First-principles data

LDA predicts that an ultrathin sheet of silicon monoselenide (SiSe) (Cmc2$_{1}$) (layer count 3) has an ionization potential of 4.64 eV.
MGGAC predicts that a (11$\bar{2}$0) slab of InSbTe$_{2}$ (R3m) (film thickness 8.6 Å) has an ionization potential of 4.72 eV.
PBEsol+D3(BJ) predicts that a (100) slab of LiNa$_{2}$PSe$_{4}$ (I$\bar{4}$) (film thickness 10.7 Å) has an ionization potential of 5.48 eV.
HSE06 gives a Zn substitutional on Hg in a sheet of ordered Cd$_{0.5}$Hg$_{0.5}$Te (1-in-8 replacement) an ionization potential of 5.99 eV.
r2SCAN+rVV10 gives a sheet of Sn3Se3S (P21/m) (2 layers) an ionization potential of 4.95 eV.
SCAN predicts that a (010) slab of AsMgPSi (Cc) (film thickness 4.1 Å) has an ionization potential of 5.74 eV.
HSE06 gives the (110) surface of Y2ScInN4 (Pmm2) (8.4 Å film) an ionization potential of 3.68 eV.
HSE06 gives the (11-20) surface of FrOsF6 (R-3) (4.0 Å film) an ionization potential of 8.30 eV.
HSE06 gives a (010) slab of BeS$_{2}$Zn (Cm) (film thickness 9.0 Å) an ionization potential of 6.92 eV.
PBEsol+D3(BJ) predicts that a (11$\bar{2}$0) slab of As$_{4}$CaMg$_{5}$ (P$\bar{3}$m1) (film thickness 6.4 Å) has an ionization potential of 4.59 eV.
optB88-vdW predicts that a (010) slab of PSbSnSr$_{2}$ (P2$_{1}$/m) (film thickness 13.2 Å) has an ionization potential of 3.95 eV.
MS2 gives a sheet of WMoSe2Te2 (Cm) (3 layers) (remark: doubtful) an ionization potential of 4.96 eV.